Computed values

Ca2TiSnO6 (P4mm) by PBEsol => formation energy per atom -2.7 eV per atom
NiFe (R-3m) by PBEsol (remark: doubtful: it includes the strain energy of another functional's geometry) => formation energy per atom 0.0 eV per atom
tetragonal SrFe$_2$ZrO$_6$ (P4/mmm) by PBE => formation energy per atom -1.9 eV per atom
tetragonal CeRhCd$_2$In$_3$ (P-4m2) by PET-OMat-S (machine-learned potential) => formation energy per atom -0.4 eV per atom